Simulation summary

| compound | symmetry | case | theory | result |
|---|---|---|---|---|
| TiAg2 | P6/mmm | (10-11) surface, 6.7 Å film | r²SCAN | mean nearest-neighbour (NN) spacing 2.629 angstrom; extent of the slab's atomic coordinates along the surface normal 5.122 angstrom; shortest interatomic contact 2.435 angstrom |
| corundum-type In2S3 | - | Sb replacing S (SbS), sublattice concentration 1/24 | HSE06 | a-axis lattice constant 6.649 angstrom; c lattice constant 17.70 angstrom; average of the 4 shortest interatomic distances from the doping site 2.841 angstrom; relative change in mean atomic volume 2.044 % |